Simulation summary

crystal & space group & system & functional & LDA energy above the lower-energy polymorph in the trial report [meV per atom] \\
\hline
D03 Fe3Ga & Fm-3m & compare: structure & LDA against the same structure relaxed again & -9 \\